DFT results

We ran r2SCAN on FeCo5Ga6 (space group Immm) and found that its B_0 is 161 GPa. When Fe1 Nb1 Te2 (space group P3m1) is calculated with r2SCAN+rVV10, the B_0 is 42 GPa. When O4 Os1 V1 (space group I4₁md) is calculated with r2SCAN+U, the B_0 is 234 GPa. We ran PBEsol on Mn1 Mo1 (space group Fd-3m) and found that its B_0 is 234 GPa.